formula, theory, interfacial work of separation [J/m2], minimum interfacial distance [angstrom], dipole-induced potential shift at the interface [eV]
LiI (100) (Fm-3m) grown on Li2PdO2 (001) (Immm), r2SCAN+rVV10, 0.355, 1.91, 0.533